Q: What does optPBE-vdW give for Zn(Ag)[0] (site 3 of 5) in Ag12Zn3Ga (P4/mmm, #123) (cell size N_atoms = 32)?
A: The density of states within about 0.4 eV of the Fermi level is 0.299 states/eV per atom.

Q: What does r2SCAN give for Y(Hf) (site 1 of 2) in CaHf3Pd12 (P4/mmm, #123) (site fraction 1/6)?
A: The density of states within about 0.4 eV of the Fermi level is 0.334 states/eV per atom.

Task: estimate the optB88-vdW result for D03 Cu3Al.
Answer: density of states within about 0.4 eV of the Fermi level 0.267 states/eV per atom

Q: What does PBEsol give for Cl(N) (site 2 of 2) in Al8C3N4 (R-3m, #166) (site fraction 1/12)?
A: The density of states within about 0.4 eV of the Fermi level is 0.131 states/eV per atom.

Task: estimate the PBEsol result for U2Ni2Sn (P4/mbm, #127).
Answer: density of states within about 0.4 eV of the Fermi level 1.925 states/eV per atom, spin polarisation near the Fermi level 32.09 % and largest spin moment on one atom 0.718 μB

Q: What does r2SCAN+SOC give for VPdNi4 (F-43m, #216)?
A: The density of states within about 0.4 eV of the Fermi level is 0.947 states/eV per atom.

Q: What does rev-vdW-DF2 give for Ga substituting for Sb in Sr4Bi2Sb (I-42d) (1 in 4)?
A: The density of states within about 0.4 eV of the Fermi level is 0.316 states/eV per atom.

Task: estimate the LDA (VWN) result for Fe(Bi) in anti-ThCr2Si2-type La2BiO2 (20% Fe doping).
Answer: density of states within about 0.4 eV of the Fermi level 0.396 states/eV per atom, spin polarisation near the Fermi level -48.02 %, net spin moment of the cell 2.891 μB and largest spin moment on one atom 3.137 μB

Q: What does PBEsol give for Sr(Nb) in Nb2AlC MAX phase (site fraction 1/16)?
A: The density of states within about 0.4 eV of the Fermi level is 0.376 states/eV per atom.

Q: What does r2SCAN+rVV10 give for NbPt2 (Immm, #71)?
A: The density of states within about 0.4 eV of the Fermi level is 0.521 states/eV per atom.

Q: What does r2SCAN give for N(i)[0] in Mg2Rh (Cmcm, #63) (cell size N_atoms = 36)?
A: The density of states within about 0.4 eV of the Fermi level is 0.284 states/eV per atom.

Q: What does HSE06 give for Li2Ni13Au5 (I-4) (far pair) (remark: doubtful: the run may have ended in a false, metastable or unconverged electronic or spin state)?
A: The density of states within about 0.4 eV of the Fermi level is 0.274 states/eV per atom, the spin polarisation near the Fermi level is -24.63 %, the net spin moment of the cell is 11.2 μB and the largest spin moment on one atom is 0.967 μB.